Computed values

crystal	symmetry	functional	result
HfTaAl6	P4/mmm, tetragonal	r²SCAN	states at Fermi level with spin-orbit coupling 0.19 per eV per atom; cohesive energy with spin-orbit coupling 4.78 eV/atom
V2WPt5	Pbam, orthorhombic	r²SCAN	states at Fermi level with spin-orbit coupling 0.86 per eV per atom; cohesive energy with spin-orbit coupling 5.77 eV/atom
MgTaPt6	P4/mmm, tetragonal	r²SCAN	states at Fermi level with spin-orbit coupling 0.49 per eV per atom; cohesive energy with spin-orbit coupling 5.75 eV/atom
Hf2Zn3Al	P63/mmc	r²SCAN	states at Fermi level with spin-orbit coupling 0.50 per eV per atom; cohesive energy with spin-orbit coupling 3.70 eV/atom
Au3Zn4Ga	P4/mmm, tetragonal	r²SCAN	states at Fermi level with spin-orbit coupling 0.26 per eV per atom
WCrIr2	Pmm2, orthorhombic	r²SCAN	states at Fermi level with spin-orbit coupling 0.49 per eV per atom; cohesive energy with spin-orbit coupling 6.25 eV/atom
HfZr2Pd9	P4/mmm, tetragonal	r²SCAN	states at Fermi level with spin-orbit coupling 0.25 per eV per atom
TiAuZn	P63/mmc	r²SCAN	states at Fermi level with spin-orbit coupling 0.53 per eV per atom
NbVW2S8	Pmm2, orthorhombic	r2SCAN+rVV10	states at Fermi level with spin-orbit coupling 0.30 per eV per atom; cohesive energy with spin-orbit coupling 5.33 eV/atom
MnAu3Te4	P-43m, cubic	r2SCAN+rVV10	states at Fermi level with spin-orbit coupling 0.48 per eV per atom
MnRh2IrS8	P2/m, monoclinic	r²SCAN	states at Fermi level with spin-orbit coupling 0.51 per eV per atom; cohesive energy with spin-orbit coupling 4.12 eV/atom
SrIrZn3	P4/nmm, tetragonal	r²SCAN	states at Fermi level with spin-orbit coupling 0.42 per eV per atom
KPuIrO6	C2/m, monoclinic	r²SCAN	states at Fermi level with spin-orbit coupling 0.16 per eV per atom
V5B2Sb	I4/mcm	r²SCAN	states at Fermi level with spin-orbit coupling 0.41 per eV per atom
Au4In3Sn2Sb	P3m1, trigonal	r²SCAN	states at Fermi level with spin-orbit coupling 0.35 per eV per atom
Y3Au2Zn	P4/mmm, tetragonal	r²SCAN	states at Fermi level with spin-orbit coupling 0.59 per eV per atom